{"compound": "InPRb", "space_group": "C2/m", "system": "(010)-oriented surface, thickness t = 10.4 Å", "method": "hybrid DFT (HSE06)", "mean nearest-neighbour distance [angstrom]": 2.799, "vertical distance between the film's topmost and bottommost nuclei [angstrom]": 9.341, "smallest interatomic separation [angstrom]": 2.456}